Simulation summary

Measurements on Fe3Si (Fm-3m) find a saturation moment per atom of 1.2 μB (DO3, extrapolated to 0 K). Calculations on D03 Fe3Si with BLYP yield a net magnetic moment of 1.24 μB/atom.

With DFT-PBE, we obtain for orthorhombic Cr2TaNbO8 [Imm2] a net magnetic moment of 0.50 μB/atom.